DFT results

hybrid DFT (HSE06) run on Co₄Fe₃Mn [#229] (remark: doubtful) finished: energy of mixing from CoFe and CoMn in the Pm-3m structure = -44.09 meV/atom